Simulation summary

r2SCAN+rVV10 gives F3 H3 In1 N1 in Aem2 a mean Bader basin volume (In) of 11.3 Å³, a mean Bader basin volume (N) of 15.5 Å³, a mean Bader basin volume (H) of 3.0 Å³ and a mean Bader basin volume (F) of 16.3 Å³.
r2SCAN meta-GGA gives La2Al2Ge2C in C2/m a mean Bader basin volume (La) of 22.3 Å³, a mean Bader basin volume (Al) of 7.4 Å³, a mean Bader basin volume (Ge) of 33.4 Å³ and a mean Bader basin volume (C) of 19.7 Å³.
r2SCAN meta-GGA predicts that Zr3ZnN in Pm-3m has a mean Bader basin volume (Zr) of 16.9 Å³, a mean Bader basin volume (Zn) of 24.4 Å³ and a mean Bader basin volume (N) of 12.2 Å³.
r2SCAN+U gives Ba2Be2UO6 in R-3m a mean Bader basin volume (Ba) of 23.5 Å³, a mean Bader basin volume (Be) of 1.6 Å³, a mean Bader basin volume (U) of 16.9 Å³ and a mean Bader basin volume (O) of 15.8 Å³.
r2SCAN+U predicts that Ge1 Na2 Np1 O6 in P4$_2$/m has a mean Bader basin volume (Na) of 8.8 Å³, a mean Bader basin volume (Np) of 14.4 Å³, a mean Bader basin volume (Ge) of 8.0 Å³ and a mean Bader basin volume (O) of 16.3 Å³.
r2SCAN meta-GGA gives SrCuGaGe2 in I-4m2 a mean Bader basin volume (Sr) of 18.6 Å³, a mean Bader basin volume (Cu) of 16.5 Å³, a mean Bader basin volume (Ga) of 17.9 Å³ and a mean Bader basin volume (Ge) of 23.0 Å³.
r2SCAN meta-GGA predicts that Cr2AsN in Pmmn has a mean Bader basin volume (Cr) of 9.2 Å³, a mean Bader basin volume (As) of 19.8 Å³ and a mean Bader basin volume (N) of 11.2 Å³.
r2SCAN+rVV10 gives C$_9$H$_{14}$Br$_4$ in P$\bar{1}$ a mean Bader basin volume (C) of 7.8 Å³, a mean Bader basin volume (H) of 6.2 Å³ and a mean Bader basin volume (Br) of 33.8 Å³.
r2SCAN meta-GGA predicts that Au12 Ca1 In6 in R$\bar{3}$ has a mean Bader basin volume (Ca) of 13.3 Å³, a mean Bader basin volume (Au) of 22.6 Å³ and a mean Bader basin volume (In) of 17.4 Å³.
r2SCAN+rVV10 predicts that Br7 Cl1 Pu3 in P3m1 has a mean Bader basin volume (Pu) of 22.3 Å³, a mean Bader basin volume (Br) of 40.8 Å³ and a mean Bader basin volume (Cl) of 32.0 Å³.
r2SCAN meta-GGA gives PtAu2Zn3 in C2/c a mean Bader basin volume (Pt) of 19.2 Å³, a mean Bader basin volume (Au) of 19.2 Å³ and a mean Bader basin volume (Zn) of 11.3 Å³.
r2SCAN meta-GGA predicts that Y6FeSi2S14 in P3 has a mean Bader basin volume (Y) of 14.5 Å³, a mean Bader basin volume (Fe) of 10.8 Å³, a mean Bader basin volume (Si) of 5.3 Å³ and a mean Bader basin volume (S) of 26.2 Å³.
r2SCAN meta-GGA gives Ba3 In8 Pd3 in Immm a mean Bader basin volume (Ba) of 27.8 Å³, a mean Bader basin volume (Pd) of 25.0 Å³ and a mean Bader basin volume (In) of 27.4 Å³.
r2SCAN+rVV10 predicts that Ge2 Se3 Sn1 in P2$_1$/m has a mean Bader basin volume (Sn) of 22.9 Å³, a mean Bader basin volume (Ge) of 19.6 Å³ and a mean Bader basin volume (Se) of 29.9 Å³.
r2SCAN meta-GGA predicts that Cu2 Ga3 Zr2 in Cmcm has a mean Bader basin volume (Zr) of 15.4 Å³, a mean Bader basin volume (Cu) of 14.3 Å³ and a mean Bader basin volume (Ga) of 18.2 Å³.
r2SCAN+rVV10 gives Bi3 Ca6 P1 in C2/m a mean Bader basin volume (Ca) of 17.1 Å³, a mean Bader basin volume (Bi) of 66.5 Å³ and a mean Bader basin volume (P) of 44.7 Å³.
r2SCAN meta-GGA predicts that Al3 Mn1 Y1 in Pnma has a mean Bader basin volume (Y) of 17.5 Å³, a mean Bader basin volume (Mn) of 24.6 Å³ and a mean Bader basin volume (Al) of 17.2 Å³.
r2SCAN meta-GGA gives Au1 Ga3 Sc3 in Imm2 a mean Bader basin volume (Sc) of 12.4 Å³, a mean Bader basin volume (Au) of 26.0 Å³ and a mean Bader basin volume (Ga) of 23.2 Å³.
r2SCAN meta-GGA predicts that Mg5 Pd1 Y1 in Cmcm has a mean Bader basin volume (Y) of 19.2 Å³, a mean Bader basin volume (Mg) of 17.5 Å³ and a mean Bader basin volume (Pd) of 47.7 Å³.
r2SCAN meta-GGA gives Fe1 Ga3 Sr1 in Pm$\bar{3}$m a mean Bader basin volume (Sr) of 19.4 Å³, a mean Bader basin volume (Fe) of 14.6 Å³ and a mean Bader basin volume (Ga) of 22.3 Å³.
r2SCAN meta-GGA gives In2 Ni1 Pt3 Y2 in P3m1 a mean Bader basin volume (Y) of 14.6 Å³, a mean Bader basin volume (Ni) of 16.0 Å³, a mean Bader basin volume (Pt) of 24.6 Å³ and a mean Bader basin volume (In) of 18.9 Å³.
r2SCAN meta-GGA predicts that As4 Hf2 Ni3 Pd1 Ti1 in Pm has a mean Bader basin volume (Hf) of 13.3 Å³, a mean Bader basin volume (Ti) of 10.5 Å³, a mean Bader basin volume (Ni) of 12.7 Å³, a mean Bader basin volume (Pd) of 17.6 Å³ and a mean Bader basin volume (As) of 20.2 Å³.
r2SCAN meta-GGA gives Ag4 Zr1 in I4/m a mean Bader basin volume (Zr) of 14.6 Å³ and a mean Bader basin volume (Ag) of 18.8 Å³.
r2SCAN+rVV10 predicts that C$_8$H$_8$Br$_2$CoN$_2$S$_2$ in C2/c has a mean Bader basin volume (N) of 17.1 Å³, a mean Bader basin volume (H) of 4.4 Å³, a mean Bader basin volume (Co) of 12.9 Å³, a mean Bader basin volume (C) of 9.8 Å³, a mean Bader basin volume (S) of 26.0 Å³ and a mean Bader basin volume (Br) of 39.5 Å³.
r2SCAN meta-GGA predicts that F7 Fr3 Pb2 in I4/mmm has a mean Bader basin volume (Fr) of 41.6 Å³, a mean Bader basin volume (Pb) of 20.8 Å³ and a mean Bader basin volume (F) of 17.7 Å³.
r2SCAN+U predicts that F6 Np1 Zn1 in Fm$\bar{3}$m has a mean Bader basin volume (Zn) of 8.4 Å³, a mean Bader basin volume (Np) of 17.1 Å³ and a mean Bader basin volume (F) of 16.8 Å³.
r2SCAN+U predicts that Ba2 F11 K1 V2 in C2/m has a mean Bader basin volume (K) of 23.0 Å³, a mean Bader basin volume (Ba) of 22.5 Å³, a mean Bader basin volume (V) of 7.6 Å³ and a mean Bader basin volume (F) of 15.3 Å³.
r2SCAN+rVV10 predicts that C$_{14}$H$_{16}$N$_2$O$_6$S$_2$ in P2$_1$/c has a mean Bader basin volume (C) of 8.9 Å³, a mean Bader basin volume (H) of 5.6 Å³, a mean Bader basin volume (O) of 18.4 Å³, a mean Bader basin volume (N) of 15.0 Å³ and a mean Bader basin volume (S) of 16.4 Å³.
r2SCAN+rVV10 predicts that CsBiHg2Br8 in P-1 has a mean Bader basin volume (Cs) of 40.0 Å³, a mean Bader basin volume (Bi) of 21.8 Å³, a mean Bader basin volume (Hg) of 23.7 Å³ and a mean Bader basin volume (Br) of 37.7 Å³.
r2SCAN meta-GGA predicts that full-Heusler Ru$_2$TiGe has a mean Bader basin volume (Ru) of 16.6 Å³, a mean Bader basin volume (Ti) of 8.7 Å³ and a mean Bader basin volume (Ge) of 13.1 Å³.
r2SCAN meta-GGA gives CaAgZnIn in F-43m a mean Bader basin volume (Ca) of 13.4 Å³, a mean Bader basin volume (Ag) of 24.0 Å³, a mean Bader basin volume (Zn) of 21.1 Å³ and a mean Bader basin volume (In) of 25.0 Å³.
r2SCAN meta-GGA gives Au1 Si1 Th1 in P$\bar{6}$m2 a mean Bader basin volume (Th) of 22.6 Å³, a mean Bader basin volume (Au) of 25.8 Å³ and a mean Bader basin volume (Si) of 18.4 Å³.